DFT results

According to HSE06 hybrid DFT, FeLiO3 [P1] (remark: not the ground state) has a theoretical widest band gap in the vicinity of the Fermi level of 2.369 eV, a theoretical E_gap (HOMO-LUMO) of 2.369 eV and a max. atomic spin moment ms of 2.632 μ_B.